According to r2SCAN+rVV10 (on a learned potential's structures, which DFT didn't relax again where its forces were small, with any size correction from that potential's own relaxations), LiBeP in P4/nmm, tetragonal (ion: Li, by: vacancy, directions: 1) has an E_m(V_Li) along the lowest-barrier path of 0.40 eV.